DFT results

crystal, symmetry, theory, heat of formation [eV atom⁻¹]
Al2SiO2N2, "Pm, no. 6", r²SCAN, -2.22